DFT results

[transition-state theory on RPBE//r²SCAN+rVV10] OH-terminated α-cristobalite SiO2(101) with 4.9 OH nm⁻² as single silanols, reaction O-SiCl3* + H2O2 → O-SiCl2(OOH)* + HCl (co-reactant's ligand exchange; following O-H* + SiCl4 → O-SiCl3* + HCl; the grafted Si is bonded to one O of the surface), periodic cell with a 1.63 nm² cross section (remark: r2SCAN+rVV10 missed its lab check on barriers): lg(r/s⁻¹) per vacant site for reaction from the gas phase at 100 °C and 1 Torr = -13.4, lg(r/s⁻¹) per vacant site for reaction from the gas phase at 200 °C and 1 Torr = -10.7, lg(r/s⁻¹) per vacant site for reaction from the gas phase at 300 °C and 1 Torr = -8.8, lg(r/s⁻¹) per vacant site for reaction from the gas phase at 400 °C and 1 Torr = -7.5